Within LDA, Al4AsGa2PSb4 (P3m1) (remark: doubtful: it includes the strain energy of another functional's geometry) is found to have a mixing energy relative to GaAl2PSb2 and GaAl2AsSb2 in the P3m1 structure of -0.588 meV/atom.